First-principles data

| compound | symmetry | system | theory | remark | smallest-magnitude principal value of the ⁴⁷Ti hyperfine tensor [MHz] | principal value of A(⁴⁷Ti) with the second-largest magnitude [MHz] | ⁴⁷Ti principal hyperfine coupling constant (largest in magnitude) [MHz] | core-polarization contribution to the ⁴⁷Ti isotropic hyperfine coupling [MHz] |
|---|---|---|---|---|---|---|---|---|
| anatase TiO2 | I4_1/amd | Bi-on-Ti substitution, charge 0, spin 1/2, about D2d symmetry, nucleus: Ti with 6 O at 1.89 to 2.04 Å, 3.85 Å from the atom with the most spin, mean of 4 alike | HSE | this charge is never the stable one | 0.35 | -0.49 | 1.22 | 1.19 |
| o-HfO2 | Pca2_1 | F–Ti complex (F_O–Ti_Hf), charge -1, spin 1, on the O site with 3 Hf at a mean 2.10 Å, about C1 symmetry, nucleus: Ti with 6 O at 2.16 to 2.39 Å and 1 F at 2.20 Å, part of the defect and with the most spin | HSE | transition-metal guests' couplings missed their lab check; much of the isotropic part may be the PAW potential's error; the electron may be partly the host's own; the orbital term is left out, and may be large | 38.5 | 44.6 | 46.7 | 51.9 |